Calculated properties

1. NaS<sub>2</sub>Sb in C2/m: optB88-vdW median photon energy hν for optical transitions 3.531 eV